Compound	Space group	Case	Method	Remark	Result
titanium platinum telluride (TiPtTe4)	P-3m1	bismuth-on-tellurium substitution (Bi_{Te}) (next to 3 Ti), sublattice concentration 1/16	HSE06+D3(BJ)	-	substitutional energy 1.09 eV
Ca-Ag-Al compound Ca3Ag2Al9	C2/m	tin-on-aluminum substitution (Sn_{Al}) (8-fold site), sublattice concentration 1/18	MS-PBEl	doubtful: it includes the strain energy of another functional's geometry	substitutional energy -0.04 eV
Hf10In3Sb3	P-62m	Zn substituting for In, 1 in 6	HSE06	-	near-Fermi-level density of states (DOS, window half-width ≈ 0.4 eV) 0.441 states/eV per atom
V2CdCl6	C2/m	-	PET-OMat-S (machine-learned potential)	not the ground state; doubtful: it includes the strain energy of another functional's geometry	heat of formation -1.31 eV per atom
AgCrF2Te	P2/m	sulfur-on-fluorine substitution (S_{F}), sublattice concentration 1/12	HSE06	-	near-Fermi-level density of states (DOS, window half-width ≈ 0.4 eV) 0.165 states/eV per atom; spin polarization near EF 39.10 %; net magnetic moment of the simulation cell (spin only) 19.56 μB; highest spin moment of any atom 2.947 μB
Cd5S6SeZn2	R3m	neutral zinc vacancy (V_{Zn}) (next to 1 S and 3 Se), supercell size: 42 atoms, reference: pure elements	LDA	doubtful: it includes the strain energy of another functional's geometry	energy of formation 3.83 eV
indium manganese fluoride (InMnF3)	C2/m	-	MACE-MPA-0 (machine-learned potential)	not the ground state	lowest zone-centre optic mode frequency (negative when imaginary) 31.69 cm^-1
As3Cu2SbSn2	C2	-	PET-OMat-S (machine-learned potential)	-	incompressibility 55 GPa